Calculated properties

an O vacancy with added H and F near the interface of amorphous HfO2 on amorphous InGaZn4O7, 0.6 Å into the amorphous InGaZn4O7 from interface 1; TASK (remark: one site in one model; one charge is only metastable; the same calculation in HSE06 missed its lab check); transition level above valence band of amorphous InGaZn4O7 (+2/+1) 4.45 eV
O vacancy in the vicinity of the a-InGaZn4O7/a-Al2O3 interface, 2.2 Å into the amorphous InGaZn4O7 from interface 1; TASK (remark: one site in one model; a metastable level in HSE06; the glass itself may hold the carrier; the same calculation in HSE06 missed its lab check); transition level above valence band of amorphous InGaZn4O7 (+1/0) 0.60 eV